First-principles data

Crystal	System	Method	Remark	Quadrupolar coupling C_Q(²H) [MHz]	EFG asymmetry parameter η
glassy InGaZnO₄	H atom (of a hydroxyl; nearest O at 0.991 and 1.71 Å; its O has Ga at 1.87 Å (which has 4 O), In at 2.21 Å (6 O)) at interstitial H (charge +1; as a hydroxyl; nearest metals Ga at 2.4 Å, Ga at 2.5 Å, In at 2.5 Å, In at 2.6 Å and Zn at 3.3 Å)	LAK on r²SCAN geometries	such values missed their lab check, which had only other elements; a learned potential made the glass	0.207	0.14